## (101)-oriented alpha-cristobalite SiO2 with 4.9 Q3 Si-OH surface sites per nm², band of the antisymmetric C-H stretch of CH3 bonded to In (4 modes per cell) at the reacting site after the step O-SiMe3* + InMe3 → O-InMe2* + SiMe4 (earlier: SiMe3(NMe2) binds at O-H and loses NMe2 as HNMe2), 1.6 nm² cell
DFT-PBEsol results
remark: not checked against measurements; another conformer than in r2SCAN+rVV10; the product may have lower forms
infrared intensity (per cell, field normal to the surface): 4.4 km/mol